Simulation summary

- Mn<sub>2</sub>OSe in R-3m, #166, at 10 GPa: DFT (PBE) computed band gap 0.00 eV
- W2SSe3, sheet: DFT (PBEsol) computed band gap 1.69 eV
- Y<sub>2</sub>Ni<sub>8</sub>GaAl in Cmmm, #65, +1% biaxial strain in the (010) plane: DFT (PBEsol) computed band gap 0.00 eV
- TaNbMoSi6 in P2, +1% uniaxial strain along [001]: DFT (PBEsol) computed band gap 0.00 eV